First-principles data

RPBE + defect scattering theory run on ZrSi2 [Cmcm], interstitial N (remark: not checked against measurements; another form has nearly the same energy) finished: orientationally averaged specific residual resistivity (dilute limit) = 33.9 μΩ cm per at.%
DD-PBE0 on r2SCAN+rVV10 geometries run on anatase TiO₂ supercell of 8 formula units with 2 Al and 1 Mo substituting for Ti, lowest-energy configuration found, relaxed to zero stress, space group Cm (remark: not checked against measurements) finished: calculated electronic band gap = 3.50 eV
rev-vdW-DF2 run on reaction of adsorbed TiCl₄ with adsorbed H to form adsorbed TiCl₃ and HCl on the Si-terminated (210) surface of TiSi (lattice constants b < c < a) (remark: this method puts whole depositions too far uphill) finished: energy change of the surface reaction, each species adsorbed on its own = 1.10 eV
transition-state theory on rev-vdW-DF2//r2SCAN+rVV10 run on amorphous Si₃N₄ with 4.3×10¹⁴ cm⁻² NH₂ and 4.3×10¹⁴ cm⁻² NH, reaction N-H* + EtI → N-C2H5* + HI (EtI = iodoethane), 1.16 nm² surface unit cell, gas-phase pressure of 10 Pa (remark: this method missed its lab check on sticking probabilities; its edge-sharing tetrahedra may be unusually reactive; one patch of a glass that a learned potential made; the adsorbed product is no minimum; the slab has a lower form) finished: log₁₀ of the net reaction rate per surface site (s⁻¹) at 150 °C, side reactions ignored = -8.4, log₁₀ of the net reaction rate per surface site (s⁻¹) at 250 °C, side reactions ignored = -6.7, log₁₀ of the net reaction rate per surface site (s⁻¹) at 350 °C, side reactions ignored = -5.6, log₁₀ of the net reaction rate per surface site (s⁻¹) at 450 °C, side reactions ignored = -4.7
PBEsol on r2SCAN geometries run on RhAl [Pm-3m, no. 221], Mo_Al at the (110) APB, 1/2[1-11] translation, with the structure then moved off ideal parallel to the fault plane (remark: not checked against measurements; the guest's magnetic state differs between sites) finished: ΔE_seg (site adjacent to the fault plane, nearest position, negative = segregation favored) = -1.184 eV
harmonic transition-state theory on r2SCAN+rVV10//rev-vdW-DF2 run on the reaction Mo(OH)F4* → MoF4* + OH* on Mo(110) (remark: the same calculation in rev-vdW-DF2 missed its lab check on barriers) finished: base-10 logarithm of the forward reaction rate constant in s⁻¹ at 200 °C = 11.9, base-10 logarithm of the forward reaction rate constant in s⁻¹ at 300 °C = 12.1, base-10 logarithm of the forward reaction rate constant in s⁻¹ at 400 °C = 12.3, log10 of the site-normalized backward rate constant in s⁻¹ at unit coverages, 300 °C = 6.5
r2SCAN+rVV10 run on substrate-free HfO₂ film 8 cation layers thick, cut parallel to the (011) plane of the antipolar Pbca crystal, indices based on a 10.0 × 5.2 × 5.0 Å unit cell, bare surfaces (remark: not checked against measurements) finished: average bond length of 2-fold coordinated surface O = 2.00 angstrom, average q_Bader of surface O bound to 2 cations = -1.26 e, average bond length of 3-fold coordinated surface O = 2.13 angstrom, average q_Bader of surface O bound to 3 cations = -1.32 e
r2SCAN-D4//ωB97X-D3(BJ) run on reaction CHF=CH(g) + e⁻ → C₂H₂⁺(g) + F⁻(g) + e⁻, parent molecule: 2-fluorovinyl radical (remark: not checked against measurements) finished: thermochemical onset at 0 K = 10.12 eV